amorphous SiO2 with 4.1 OH/nm², reaction O-H* + Mo(C6H6)2 → O-Mo(C6H6)(C6H6·H)* at a full inhibitor layer of (dimethylamino)trimethylsilane (bound by SiMe3(NMe2) + H* → SiC3H9* + C2H7N; 2.8 per nm²), 1.45 nm² of surface per supercell; HSE06-D3(BJ)//r2SCAN+rVV10 (remark: not checked against measurements; a spectator ligand has slipped on or left its metal; one patch of a glass that a learned potential made; the slab has a lower form); activation barrier from the adsorbed state: 3.66 eV
(2×1)-reconstructed Si(100) carrying one H on every dimer atom, etch step (*Ge)2(*GeH)SiF + HF(g) → (*Ge)2SiF2 + *GeH2 (HF breaking the Si-Ge dimer bond; Ge in place of three of the site's Si neighbours), periodic surface cell, 1.18 nm² in area; HSE06-D3(BJ)//r2SCAN+rVV10 (remark: r2SCAN+rVV10 missed its lab check on barriers); activation energy from the adsorbed state: 1.43 eV; ΔETS (relative to the separated reactants): 1.17 eV; activation barrier in the reverse direction: 2.42 eV